| Compound | Case | Functional | Remark | Result |
|---|---|---|---|---|
| an isolated pair of neutral C and Cd atoms | lowest electronic state found, relative to the separate atoms | scalar-relativistic MP2 | not checked against measurements | interaction energy ΔE_int at 1.6 Å 1.982 eV; interaction energy ΔE_int at 1.8 Å 0.488 eV; interaction energy ΔE_int at 2 Å -0.237 eV |
| isolated neutral Cr–Cr diatomic system | most stable electronic state found, E = 0 for the dissociated atoms | scalar-relativistic LDA | not checked against measurements | interaction energy ΔE_int at 1.8 Å -2.828 eV |
| isolated neutral Cd–Sn atom pair | most stable electronic state found, E = 0 for the dissociated atoms | scalar-relativistic LDA | not checked against measurements | interaction energy ΔE_int at 1.4 Å 47.03 eV; interaction energy ΔE_int at 1.5 Å 30.23 eV; interaction energy ΔE_int at 1.6 Å 19.35 eV; interaction energy ΔE_int at 1.8 Å 7.561 eV; interaction energy ΔE_int at 2 Å 2.396 eV; interaction energy ΔE_int at 2.2 Å 0.145 eV |
| isolated neutral Te–Lu atom pair | most stable electronic state found, E = 0 for the dissociated atoms | scalar-relativistic r2SCAN | not checked against measurements | interaction energy ΔE_int at 0.4 Å 8121.7 eV; interaction energy ΔE_int at 0.45 Å 5578.9 eV; interaction energy ΔE_int at 0.5 Å 3951.4 eV; interaction energy ΔE_int at 0.6 Å 2139.5 eV; interaction energy ΔE_int at 0.7 Å 1221.4 eV; interaction energy ΔE_int at 0.8 Å 718.6 eV |
| isolated neutral Mg–Fe atom pair | most stable electronic state found, E = 0 for the dissociated atoms | scalar-relativistic MP2 | not checked against measurements | interaction energy ΔE_int at 0.15 Å 10629.5 eV; interaction energy ΔE_int at 0.2 Å 6055.8 eV; interaction energy ΔE_int at 0.25 Å 3830.1 eV; interaction energy ΔE_int at 0.3 Å 2584.0 eV; interaction energy ΔE_int at 0.35 Å 1740.3 eV; interaction energy ΔE_int at 0.4 Å 1201.4 eV |
| isolated neutral Ti–Pt atom pair | most stable electronic state found, E = 0 for the dissociated atoms | scalar-relativistic ωB97M-V | not checked against measurements | interaction energy ΔE_int at 0.3 Å 9616.9 eV; interaction energy ΔE_int at 0.35 Å 6432.4 eV; interaction energy ΔE_int at 0.4 Å 4402.3 eV; interaction energy ΔE_int at 0.45 Å 3091.5 eV; interaction energy ΔE_int at 0.5 Å 2231.4 eV; interaction energy ΔE_int at 0.6 Å 1235.2 eV |
| an isolated pair of neutral H and Cr atoms | lowest electronic state found, relative to the separate atoms | scalar-relativistic LDA | not checked against measurements | interaction energy ΔE_int at 0.05 Å 4865.1 eV; interaction energy ΔE_int at 0.07 Å 3093.1 eV; interaction energy ΔE_int at 0.1 Å 1839.7 eV; interaction energy ΔE_int at 0.125 Å 1302.5 eV; interaction energy ΔE_int at 0.15 Å 971.2 eV; interaction energy ΔE_int at 0.2 Å 593.1 eV |
| an isolated pair of neutral Na and Al atoms | lowest electronic state found, relative to the separate atoms | scalar-relativistic r2SCAN | not checked against measurements | interaction energy ΔE_int at 0.35 Å 962.9 eV; interaction energy ΔE_int at 0.4 Å 690.3 eV; interaction energy ΔE_int at 0.45 Å 514.4 eV; interaction energy ΔE_int at 0.5 Å 398.1 eV; interaction energy ΔE_int at 0.6 Å 261.1 eV; interaction energy ΔE_int at 0.7 Å 157.7 eV |